Calculated properties

| compound | space group | functional | mean linear thermal expansion at 300 K by a learned potential [10⁻⁶/K] | mean linear thermal expansion from 300 to 1000 K by a learned potential [10⁻⁶/K] | mean Grüneisen parameter at 300 K by a learned potential | thermal pressure coefficient at 300 K by a learned potential [MPa/K] |
|---|---|---|---|---|---|---|
| Ho2CrO6 | C2/c | a learned potential, quasi-harmonic to first order, on a structure that the potential relaxed and DFT didn't | 11.6 | 12.7 | 1.74 | 4.56 |